With r2SCAN meta-GGA, we obtain for NbRuGa in P63/mmc, No. 194 an electrons per atom (filled shells, Nb 4d) of 4.1, a band centre from the Fermi level (filled shells, Nb 4d) of -2.52 eV, an electrons per atom (filled shells, Ru 4d) of 7.4, a band centre from the Fermi level (filled shells, Ru 4d) of -2.26 eV, an electrons per atom (filled shells, Ga 4s) of 1.0 and a band centre from the Fermi level (filled shells, Ga 4s) of -7.38 eV.
With r2SCAN+rVV10, we obtain for NbRhSe4 in Pmn21, No. 31 an electrons per atom (filled shells, Rh 4d) of 7.9, a band centre from the valence band top (filled shells, Rh 4d) of -3.29 eV, an electrons per atom (filled shells, Nb 4d) of 4.0, an electrons per atom (filled shells, Se 4p) of 4.3 and a band centre from the valence band top (filled shells, Se 4p) of -3.29 eV.